Calculated properties

Task: estimate the MACE-MPA-0 (machine-learned potential) result for ordered Ge$_{0.75}$Si$_{0.25}$ (No. 11).
Answer: E$_{f}$ 0.00 eV per atom

Q: What does r2SCAN give for a (10$\bar{1}$0)-oriented surface of TaMo$_{5}$ (No. 164) (t$_{film}$ = 11.6 Å)?
A: The ⟨d$_{NN}$⟩ is 2.628 Å, the separation of the film's two opposite outermost atomic planes is 10.06 Å and the smallest interatomic separation is 2.499 Å.